Simulation summary

Ba8Sr7Bi8CdIn8O48 (P1), (11-1) surface plane; DFT (r2SCAN) (remark: may be polar); surface formation energy: 1.18 J m⁻²
TbRhAs (Pnma), (102) surface plane; DFT (r2SCAN); surface formation energy: 1.34 J m⁻²
Hf5N2 (C2/c), (100) surface plane; DFT (r2SCAN); surface formation energy: 2.32 J m⁻²
CePd2Sn3 (Pbcm), (201) surface plane; DFT (r2SCAN); surface formation energy: 0.93 J m⁻²
Ni5Pd7 (C2/m), (310) surface plane; DFT (r2SCAN); surface formation energy: 1.57 J m⁻²
Bi3SbO7 (P-1), (110) surface plane; DFT (r2SCAN); surface formation energy: 0.40 J m⁻²
K3Mn2O8 (R-3m), (01-15) surface plane; DFT (r2SCAN); surface formation energy: 0.26 J m⁻²
Zr2Ni2Ag (P4/mbm), (110) surface plane, ISPIN = 1; DFT (r2SCAN); surface formation energy: 1.89 J m⁻²
In4BiTe2 (I41/amd), (332) surface plane; r2SCAN+rVV10; surface formation energy: 0.38 J m⁻²
TiGa2 (I41/amd), (116) surface plane; DFT (r2SCAN); surface formation energy: 1.26 J m⁻²
SrCu2GeS4 (I-42m), (001) surface; r2SCAN+rVV10; surface formation energy: 0.47 J m⁻²
Sm2(SeO3)3 (P-1), (322) surface; DFT (r2SCAN); surface formation energy: 0.45 J m⁻²
Cu15CdGa4 (P4/mmm), (113) surface plane; DFT (r2SCAN); surface formation energy: 1.36 J m⁻²
edgarbaileyite (Hg6Si2O7), (11-1) surface plane; r2SCAN+rVV10; surface formation energy: 0.61 J m⁻²
CePd5As (R-3), (01-15) surface; DFT (r2SCAN); surface formation energy: 1.39 J m⁻²
YbAgGe (P-62m), (20-21) surface plane; DFT-PBEsol; surface formation energy: 1.16 J m⁻²
C6N4 (P21/c), (101) surface plane; r2SCAN+rVV10; surface formation energy: 0.15 J m⁻²
PdNb31N32 (Pm-3m), (100) surface plane; DFT (r2SCAN); surface formation energy: 1.02 J m⁻²
Rb3Nb(O2)4 (I-42m), (101) surface plane; DFT (r2SCAN); surface formation energy: 0.33 J m⁻²
Ba-I, (100) surface plane; r2SCAN+rVV10; surface formation energy: 0.40 J m⁻²
Cu2SiS3 (Cmc21), (310) surface plane; r2SCAN+rVV10; surface formation energy: 0.58 J m⁻²
Fe2NiB (Pnma), (111) surface plane; DFT (r2SCAN); surface formation energy: 2.43 J m⁻²
Ca4Hg3Sb (Im-3m), (110) surface plane; DFT (r2SCAN); surface formation energy: 0.61 J m⁻²
NbSe3 (P21/m), (102) surface; r2SCAN+rVV10; surface formation energy: 0.25 J m⁻²